With DFT (PBEsol), we obtain for Lu2O2Te (P-3m1) (-0.5% biaxial strain in the (10-10) plane) a lowest q = 0 optical phonon frequency ν_opt (minus sign if imaginary) of 99.14 1/cm.

Calculations on ScCu2Al3 (P6/mmm) with PET-OMat-S (machine-learned potential) yield a lowest q = 0 optical phonon frequency ν_opt (minus sign if imaginary) of 51.34 1/cm.

With hybrid DFT (HSE06), we obtain for Sc2AsBi (P6_3/mmc, No. 194) (under 1.5 GPa pressure) a lowest q = 0 optical phonon frequency ν_opt (minus sign if imaginary) of 61.70 1/cm.

With hybrid DFT (HSE06), we obtain for MgGa2GeN4 (I-42m, No. 121) (uniaxial [001] strain of -0.5%) a lowest q = 0 optical phonon frequency ν_opt (minus sign if imaginary) of 211.4 1/cm.

Calculations on B2Al4P5As (P3m1, No. 156) with DFT (PBEsol) yield a lowest q = 0 optical phonon frequency ν_opt (minus sign if imaginary) of 55.41 1/cm.

Calculations on CaMgAgY (F-43m) (+3.6% uniaxial strain along [110]) with DFT (r2SCAN) yield a lowest q = 0 optical phonon frequency ν_opt (minus sign if imaginary) of 55.33 1/cm.

With DFT-LDA, we obtain for BSi2As (I-42d, No. 122) (under 3 GPa pressure) a lowest q = 0 optical phonon frequency ν_opt (minus sign if imaginary) of 144.2 1/cm.

Calculations on MnFeGa2 intermetallic (Fm-3m, No. 225) (at the lattice parameters of MnFeAl2) with hybrid DFT (HSE06) yield a lowest q = 0 optical phonon frequency ν_opt (minus sign if imaginary) of 151.8 1/cm.